Sc4FeCo3 (I4/mmm), Ga substituting for Co (site 1 of 2), 1 in 12 by HSE06 -> density of electronic states g(E) within roughly 0.4 eV on either side of the Fermi level 0.283 states/eV per atom